Simulation summary

At the PET-OMat-S+D3(BJ) (machine-learned potential) level, a sheet of PbZnSe2 (+3% biaxial strain in its plane) shows an energy relative to the unstrained cell of 14.03 meV/atom and a mean in-plane stress, positive in tension of 2.030 N/m.
At the PET-OMat-S+D3(BJ) (machine-learned potential) level, rhombohedral CdMgSSe (R3m) (+1.5% strain applied along the [11-20] axis) shows an energy relative to the unstrained cell of 0.792 meV/atom and a uniaxial stress, positive in tension of 0.643 GPa.
At the rigid-ion Morse (force field) level, orthorhombic O$_8$Sn$_3$Ti (Immm) (-1.5% strain applied along the [100] axis) shows an energy relative to the unstrained cell of 3.023 meV/atom and a uniaxial stress, positive in tension of -5.611 GPa.
According to DFT-r2SCAN, trigonal ordered Mg$_{0.25}$Zn$_{0.75}$O (P3m1) (+1% (0001) biaxial strain) has an energy relative to the unstrained cell of 1.646 meV/atom and a mean in-plane stress, positive in tension of 2.193 GPa.
At the r²SCAN+D3(BJ) level, Te-I (+2% (0001) biaxial strain) shows an energy relative to the unstrained cell of 1.769 meV/atom and a mean in-plane stress, positive in tension of 0.436 GPa.
At the Tersoff (force field) level, Ge9Si (R3m) (-2% uniaxial strain along [11-20]) shows an energy relative to the unstrained cell of 4.089 meV/atom and a uniaxial stress, positive in tension of -2.883 GPa.
At the DFT (LDA) level, monoclinic H$_4$KN$_2$Rb (Pm) (+1.5% strain applied along the [100] axis) shows an energy relative to the unstrained cell of 0.184 meV/atom and a uniaxial stress, positive in tension of 0.445 GPa.
At the PET-OMAD-S (machine-learned potential) level, SrCa2F6 (I4/mmm) (+3% uniaxial strain along [100]) shows an energy relative to the unstrained cell of 3.618 meV/atom and a uniaxial stress, positive in tension of 2.681 GPa.